Calculated properties

Compound; Space group; Case; Method; Phonon frequency below which 50% of the heat is carried for a grain size of 100 nm [cm^-1]; Phonon frequency below which 90% of the heat is carried for a grain size of 100 nm [cm^-1]
Ba2La4CuPtO10; Cmmm; at 600 kelvin; r2SCAN meta-GGA; 66; 416
X1-lutetium oxyorthosilicate; -; at 300 kelvin; r2SCAN meta-GGA; 59; 224
orthorhombic LuFeO3; -; at 300 kelvin; r²SCAN+U; 75; 307
germania; Pna21; at 300 kelvin; r2SCAN meta-GGA; 76; 205
MgMnO2; R-3m; at 600 K; r²SCAN+U; 151; 366
MgAl2GeN4; I-42m; at 300 kelvin; r2SCAN meta-GGA; 176; 389
Gd2Si2O7; P41212; at 600 K; r2SCAN meta-GGA; 63; 147
IrSF; R3m; at 300 K; r²SCAN+rVV10; 80; 138
Ba2Y(CO3)2F3; Pbcn; at 300 kelvin; r2SCAN meta-GGA; 48; 112
melilite-type Ba2MnSi2O7; -; at 600 kelvin; r²SCAN+U; 48; 255
RbYbO2; R-3m; at 600 kelvin; r2SCAN meta-GGA; 90; 166
Sm2SiO4Te; Pbcm; at 300 kelvin; r2SCAN meta-GGA; 67; 253